Simulation summary

Mg2HfZr3N6 (P63/mmc), (10-18) surface by DFT-r2SCAN -> work function φ 3.5 eV
TiCuAl4(116) surface (I4/mmm, No. 139) by DFT-PBEsol -> work function φ 4.5 eV
HfGeTe(001) surface (P4/nmm, No. 129) by DFT-r2SCAN -> work function φ 4.7 eV
Ni4Pt(231) surface (I4/m, No. 87) by DFT-r2SCAN -> work function φ 4.7 eV
Hf3CN (C2/m), (10-1) surface by DFT-r2SCAN -> work function φ 3.4 eV
MnRuSn (F-43m), (210) surface by DFT-r2SCAN -> work function φ 4.2 eV
YNi2Si2 (I4/mmm), (103) surface, no spin by DFT-r2SCAN -> work function φ 4.1 eV
Ti3ON(0001) surface (R-3, No. 148) by DFT-r2SCAN -> work function φ 4.4 eV
Co2NiPt(110) surface (P4_2/mmc, No. 131) by DFT-r2SCAN -> work function φ 4.6 eV
LiNi2Sn(111) surface (Fm-3m, No. 225), spin-paired calculation by DFT-r2SCAN -> work function φ 3.1 eV
AgIn3(221) surface (Pm-3m, No. 221) by DFT-PBEsol -> work function φ 4.1 eV
Y3Ga4Se(0001) surface (R-3m, No. 166) by DFT-r2SCAN -> work function φ 4.3 eV
InTe(11-24) surface (P6_3/mmc, No. 194) by r²SCAN+rVV10 -> work function φ 4.4 eV
Ta3W4B2(131) surface (Cmmm, No. 65) by DFT-r2SCAN -> work function φ 4.4 eV
YZr2N3(110) surface (I4/mmm, No. 139) by DFT-r2SCAN -> work function φ 1.9 eV
Ti2V2C3(201) surface (Cmmm, No. 65) by DFT-r2SCAN -> work function φ 4.2 eV
ScGa2 (Imma), (011) surface by DFT-r2SCAN -> work function φ 4.5 eV
Pd19Pt2Au6O30(100) surface (Cmmm, No. 65) by DFT-r2SCAN -> work function φ 5.5 eV
TlBi (Pm-3m), (310) surface by DFT-r2SCAN -> work function φ 3.8 eV
K4AuO(021) surface (Cmcm, No. 63) by r²SCAN+rVV10 -> work function φ 2.1 eV
YSiF(001) surface (P4/nmm, No. 129) by DFT-r2SCAN -> work function φ 2.6 eV
LiAuGa2(110) surface (Fm-3m, No. 225) by DFT-r2SCAN -> work function φ 3.8 eV
Pt2Mo-type MoNi2(031) surface, spin-paired calculation by DFT-r2SCAN -> work function φ 4.8 eV
TaMo3(102) surface (P4/mmm, No. 123) by DFT-r2SCAN -> work function φ 4.6 eV
Li3InSn2(110) surface (Cmcm, No. 63) by r²SCAN+rVV10 -> work function φ 3.6 eV
Zr3Ru2CuIn3(10-10) surface (P-62m, No. 189) by DFT-r2SCAN -> work function φ 4.1 eV
PtGe4(010) surface (Ccce, No. 68) by DFT-r2SCAN -> work function φ 4.7 eV
hexagonal ReB2(21-30) surface by DFT-r2SCAN -> work function φ 4.8 eV
LiY2S3(131) surface (C2/m, No. 12) by DFT-r2SCAN -> work function φ 2.5 eV
Y2N (R-3m), (10-17) surface by r²SCAN+rVV10 -> work function φ 3.0 eV
KAu5(11-21) surface (P6/mmm, No. 191) by DFT-r2SCAN -> work function φ 4.2 eV
Pd3CuZn5(10-10) surface (P-31m, No. 162), different surface termination by DFT-r2SCAN -> work function φ 4.7 eV